Simulation summary

reaction MoCpN(CO)* → MoN(CO)* + (Cp)* on Mo(110) by harmonic transition-state theory on r²SCAN+rVV10//rev-vdW-DF2 (remark: the same calculation in rev-vdW-DF2 missed its lab check on barriers; only an estimate, as no saddle converged) => log10 kf(200 °C) in s⁻¹ -2.5, log10 kf(300 °C) in s⁻¹ 0.1, log10 kf(400 °C) in s⁻¹ 1.9, base-10 logarithm of the per-site reverse rate constant in s⁻¹ at 300 °C and unit coverages 3.2
the reaction Ru(cyclo[CH2CHCHCHCHCH])(C6H6)* → Ru(C6H6)* + cyclo[CH2CHCHCHCHCH]* on Ru(10-15) by harmonic transition-state theory on rev-vdW-DF2 (remark: this method missed its lab check on barriers) => log10 kf(200 °C) in s⁻¹ 7.7, log10 kf(300 °C) in s⁻¹ 8.7, log10 kf(400 °C) in s⁻¹ 9.4, base-10 logarithm of the per-site reverse rate constant in s⁻¹ at 300 °C and unit coverages 4.0